Computed values

| Crystal | Symmetry | Case | Functional | Remark | Result |
|---|---|---|---|---|---|
| amorphous In-Ga-Zn-O (In:Ga:Zn = 4:2:3) | - | O atom (bonded to 3 In and 1 Zn; 2.79 Å from the defect) at an O vacancy with one H 3.4 Å away (charge -1; as H on metal; the missing O was bonded to 1 In, 1 Ga and 2 Zn; the metals nearest to the vacant site are In at 1.4 Å, In at 2.1 Å, In at 2.1 Å, Zn at 3.0 Å and Ga at 3.4 Å) | r²SCAN | not checked against measurements; a learned potential made the glass; metals trap two of the electrons, and in HSE06 such forms are almost never as stable as charge +1; without the cell's charged background, about 0.2 eV higher per unit of positive charge; with the core hole its sign may differ | O 1s BE shift (initial state only) vs. mean O BE of the defect-free film -0.26 eV; initial-state O 1s core-level shift (CLS) from the same atom's binding energy in the pristine structure -0.17 eV |
| adsorbed MoOI3 on the Mo–Si-terminated t-MoSi2(110) surface (t = tetragonal) | - | - | RPBE//rev-vdW-DF2 | the same calculation in rev-vdW-DF2 missed its lab check on binding energies | harmonic Gibbs free energy of adsorption at 10 Pa and 200 °C -1.79 eV; harmonic Gibbs free energy of adsorption at 10 Pa and 300 °C -1.47 eV; harmonic Gibbs free energy of adsorption at 10 Pa and 400 °C -1.16 eV |
| CoSi2 | Fm-3m | point defect Sc_{Si} | PBEsol on r²SCAN geometries | not checked against measurements | Sc impurity formation energy, referenced to bulk Sc and bulk Si 0.71 eV |
| adsorbate-free InP(001)-2×4 with mixed dimers | - | reaction GeH4(g) → GeH3* + H* (dissociative adsorption; GeH3 goes to the In atom and H to the P atom) at the two atoms of one dimer (bare In and bare P), 2.77 nm² cell | r²SCAN+rVV10 | charges from the smooth valence density | total Bader charge of the atoms that came from the gas, at the transition state -0.18 e; total Bader charge of the atoms that came from the gas, with the products adsorbed -0.64 e |
| sphalerite-type ZnS(110) with a 2:1 mix of molecular and dissociated (SH + H) H2S, totaling one molecule per surface Zn | - | band of the antisymmetric C-H stretch of CH3 bonded to Si (6 modes per cell) at the reacting site after the step S-H* + SiMe3(NMe2) → S-SiMe3* + HNMe2, 1.2 nm² cell | PBEsol | not checked against measurements; the product may have lower forms | absolute IR intensity A per cell (E-field perpendicular to the surface) 2.0 km/mol |
| AlN | - | nearest-neighbor Si_{Al}–Y_{Al} pair, charge 0, spin 1/2, about C1 symmetry, nucleus: Al with 4 N at 1.88 to 1.90 Å, 5.28 Å from the atom with the most spin | PBEsol on HSE06 geometries | the isotropic part lacks core polarization | ²⁷Al isotropic hyperfine coupling constant 33.6 MHz; b(²⁷Al) = (A∥ − A_iso)/2 0.81 MHz |
| α-Al2O3 | R-3c | Y on Al's site next to Zr on Al's site, charge 0, spin 1/2, about C3 symmetry, nucleus: O with 4 Al at 1.86 to 1.99 Å, 3.39 Å from the atom with the most spin, mean of 3 alike | HSE06 | - | ¹⁷O isotropic hyperfine coupling constant -2.48 MHz; anisotropic ¹⁷O hyperfine coupling constant b (A∥ = a + 2b) -0.53 MHz; electric quadrupole interaction constant eQV_zz/h of O-17 2.22 MHz; nuclear quadrupole coupling asymmetry η 0.43; N↑ − N↓ in the atom's Voronoi cell 0.008 electrons; p-projected spin magnetization within the atom's PAW sphere 0.001 electrons |
| hydrolysis of Si(OH)3-OSi(CH3)3 at the Si-O bond by H2O with H3PO4 as helper, in water (cluster model of a silylated oxide or low-k film) | - | 3 further explicit waters, etchant at 1 mol/L, associative path | PBE0-D3(BJ)/SMD//B3LYP-D4 | this method missed its lab check | Gibbs free energy of the reactant complex relative to the separated reactants at 25 °C 13.2 kJ mol⁻¹; ΔG at 25 °C from the separated reactants to the first transition state (Si–O bond formation with hydrogen transfer) 75.2 kJ mol⁻¹; ΔG of the first intermediate (adduct) vs. separated reactants at 25 °C 66.4 kJ mol⁻¹; G(TS2, 2 H transfers) − G(separated reactants) at 25 °C 79.4 kJ mol⁻¹; relative free energy at 25 °C of the adduct formed as the second intermediate, with the sum of the isolated reactants set to zero 79.3 kJ mol⁻¹; Gibbs free energy of the product complex relative to the separated reactants at 25 °C 27.0 kJ mol⁻¹ |
| Si3H8 on Si-terminated tetragonal WSi2(112) in the presence of preadsorbed bromine (6.4 × 10¹⁴ atoms/cm²) | - | 1.24 nm² cell | rev-vdW-DF2 | the surface itself rearranges; the layer has a lower arrangement that the search missed | maximum Si–H bond distance in the adsorbate 1.50 Å; length of the Si–Si bond in the adsorbed state 2.35 Å |
| GaAs | - | nearest-neighbor Cu_{Ga}–Ga_{As} pair, in its lowest form at each charge | DD-r²SCAN | - | defect relaxation volume in charge state -2 at EF = E_VBM 0.3 Å³; defect relaxation volume in charge state -2 at EF = E_CBM -36.2 Å³; strain derivative of the defect formation energy, dE_f/dε, for biaxial tension in the (001) plane, q = -2, EF at the VBM -2 meV/%; strain derivative of the defect formation energy for uniaxial stress along [110] (tensile strain positive), charge state -2, EF at the VBM, minimum over defect orientations -46 meV/%; formation energy change per unit tensile strain under [110] uniaxial stress, highest value over orientations, q = -2, EF at the valence band maximum 44 meV/% |
| CdS | F-43m | in shear on (111) along [11-2], other stresses relaxed | PBEsol | - | Cauchy shear stress at 1.4% shear strain 0.17 GPa; Cauchy shear stress at 3.5% shear strain 0.40 GPa; Cauchy shear stress at 7% shear strain 0.75 GPa; Cauchy shear stress at 10.5% shear strain 1.04 GPa; Cauchy shear stress at 14% shear strain 1.29 GPa; Cauchy shear stress at 17.5% shear strain 1.49 GPa |
| Ir(MeCp)(chd) adsorbed on Ir(211) precovered with 5.5 H per nm² | - | 1.82 nm² cell, chd: 1,3-cyclohexadiene | rev-vdW-DF2 | this method missed its lab check on clean surfaces; an adsorbate's ring lies on the surface, and has nearly left its metal | binding energy to the surface (negative if bound) -3.56 eV |